DFT results

* B4P3As in #121: GFN1-xTB (tight binding) min. optical phonon freq. at Γ (imag. as negative) 228.1 cm⁻¹
* Sc4TiCd5 in #123: PBEsol min. optical phonon freq. at Γ (imag. as negative) 57.48 cm⁻¹
* Mg4Pb in P-3m1: MACE-MPA-0 (machine-learned potential) min. optical phonon freq. at Γ (imag. as negative) 37.47 cm⁻¹
* Mg2ZrHfN4 in #10: PET-OMat-S (machine-learned potential) min. optical phonon freq. at Γ (imag. as negative) 102.5 cm⁻¹
* Pb3GeO in Pm-3m: PBEsol min. optical phonon freq. at Γ (imag. as negative) -28.49 cm⁻¹
* IrCuAl6 in P-6m2: PET-OMat-S (machine-learned potential) min. optical phonon freq. at Γ (imag. as negative) -117.0 cm⁻¹
* ZrGe4SiN8 in I-4: PET-OMat-S (machine-learned potential) min. optical phonon freq. at Γ (imag. as negative) 65.74 cm⁻¹
* Hg8SSe7 in P3m1: Stillinger-Weber (force field) min. optical phonon freq. at Γ (imag. as negative) 17.01 cm⁻¹
* SrCd5 in #216: HISS min. optical phonon freq. at Γ (imag. as negative) 46.10 cm⁻¹
* B1 indium nitride, -2.4% biaxial strain in the (001) plane: GFN1-xTB (tight binding) min. optical phonon freq. at Γ (imag. as negative) 215.2 cm⁻¹
* CsRbIrCl4Br2 in #119: PBEsol min. optical phonon freq. at Γ (imag. as negative) 38.91 cm⁻¹
* PbCdSn2Se4 in P2/m: PBEsol min. optical phonon freq. at Γ (imag. as negative) 33.49 cm⁻¹
* Cd7HgSe7Te in #156: PET-OMat-S (machine-learned potential) min. optical phonon freq. at Γ (imag. as negative) 16.05 cm⁻¹
* La2CdZnSb2O2 in #115: PBEsol min. optical phonon freq. at Γ (imag. as negative) 45.50 cm⁻¹
* WMoS3Se, free-standing 2D crystal, +2% uniaxial strain in its plane, at right angles to a shortest lattice vector: r2SCAN min. optical phonon freq. at Γ (imag. as negative) 124.2 cm⁻¹
* MgSc2HfO6 in #187: SevenNet-l3i5 (machine-learned potential) min. optical phonon freq. at Γ (imag. as negative) -47.27 cm⁻¹